Simulation summary

With r²SCAN+D3(BJ), we obtain for Pt2TeSeS2 [P3m1, No. 156] (SL with (m, n) = (1, 1)) a formation enthalpy of -0.42 eV per atom. With HSE06, we obtain for ScInTe2 [R3m, No. 160] a calculated E_g of 0.00 eV. With HSE06, we obtain for Ag4SiGeS2Te4 [Cm, No. 8] (SL with (m, n) = (2, 2)) a calculated E_g of 0.90 eV. With r²SCAN, we obtain for Ta2MoWN2 [P4mm, No. 99] (SL with (m, n) = (1, 1)) a D_calc of 14.90 g/cm3, an average nearest-neighbor distance of 2.197 Å, an a of 3.084 Å, a unit-cell edge length c of 7.847 Å, an average nearest-neighbor distance for molybdenum atoms of 2.190 Å and an average nearest-neighbor distance for tungsten atoms of 2.195 Å. Calculations on Cu2SiGeAs2Te2 [R3m, No. 160] (SL with (m, n) = (1, 1)) with r²SCAN yield a formation enthalpy of -0.04 eV per atom. Calculations on YAsTe [Pnma] with PBEsol yield an average volume per atom of 24.1 Å³ per atom. With HSE06, we obtain for cubic SrF2 a D_calc of 4.252 g/cm3, an average nearest-neighbor distance of 2.516 Å, an a of 5.811 Å and a Sr–neighbour distance averaged over the 8 closest atoms of 2.516 Å. Experimentally, it has a density of 4.24 g/cm³ (fluorite) and a = 5.78 Å. Calculations on MnCo2Ge [Fm-3m] with r²SCAN yield a net magnetization of 1.26 μ_B/atom. Measurements on it find a saturation moment per atom of 1.21 μB (L2_1). With r²SCAN, we obtain for TaMoRu2Si2 [Pmm2, No. 25] (SL with (m, n) = (1, 1)) a Ta–neighbour distance averaged over the 14 closest atoms of 2.816 Å. With optB88-vdW, we obtain for ordered BaMg0.75Cd0.25 [Im-3m, No. 229] (remark: doubtful: it includes the strain energy of another functional's geometry) a formation enthalpy of -0.17 eV per atom. With r²SCAN, we obtain for Pu2Ir3Rh3B4 [P6/mmm, No. 191] (SL with (m, n) = (2, 2)) (remark: doubtful: it includes the strain energy of another functional's geometry) a formation enthalpy of -0.70 eV per atom. Calculations on BaPdAgBiSb [P4/nmm, No. 129] (SL with (m, n) = (1, 1)) with PET-MAD-S 1.6 (machine-learned potential) yield a bulk elastic modulus of 60 GPa. With PET-OMAD-S (machine-learned potential), we obtain for NaAgCdSeS [P3m1, No. 156] (SL with (m, n) = (2, 2)) an average volume per atom of 22.3 Å³ per atom. With HSE06, we obtain for Cd4MgHgSe4Te2 [Pmn21] (2 + 2 superlattice) a D_calc of 5.618 g/cm3, an average nearest-neighbor distance of 2.680 Å, an a of 4.440 Å, a b-axis lattice constant of 8.861 Å, a unit-cell edge length c of 18.72 Å and a Hg–neighbour distance averaged over the 4 closest atoms of 2.753 Å. With LAK, we obtain for HfZrSSe3 [Pm, No. 6] (remark: doubtful) a CBM effective mass of 0.58 m_0. Calculations on TlRbLi2TeSe [Pm] (2 + 2 superlattice) with PBEsol yield a Te–neighbour distance averaged over the 4 closest atoms of 2.818 Å and a Se–neighbour distance averaged over the 4 closest atoms of 2.597 Å. With r²SCAN, we obtain for U2SOTe2 [P-4m2] (1 + 1 superlattice) a net magnetization of 0.67 μ_B/atom. With HSE06, we obtain for MgZrNi4 [F-43m, No. 216] (remark: doubtful: it includes the strain energy of another functional's geometry) a formation enthalpy of -0.33 eV per atom. Calculations on Mo2CoCu [Pmm2, No. 25] with r²SCAN yield an average volume per atom of 13.1 Å³ per atom. With HSE06, we obtain for Cs2MoI3Br3 [P3m1, No. 156] (SL with (m, n) = (1, 1)) a net magnetization of 0.22 μ_B/atom. With PBEsol, we obtain for GdYAl4 [F-43m, No. 216] (SL with (m, n) = (1, 1)) a D_calc of 4.918 g/cm3, an average nearest-neighbor distance of 2.923 Å, an a of 7.820 Å, an Y–neighbour distance averaged over the 16 closest atoms of 3.278 Å and a Gd–neighbour distance averaged over the 16 closest atoms of 3.278 Å. Calculations on Rb2InGaAs2H2 [P3m1, No. 156] (SL with (m, n) = (1, 1)) with PBEsol yield a harmonic average of the effective mass of holes over crystal directions of 0.173 m_0. With AM05, we obtain for ScTiAu2 [Pmm2, No. 25] (SL with (m, n) = (1, 1)) a formation enthalpy of -0.56 eV per atom. With r²SCAN, we obtain for YLuBiO2 [Cmmm, No. 65] (SL with (m, n) = (1, 1)) an index of refraction n for 193 nm light of 1.380 and a k at 193 nm of 1.421.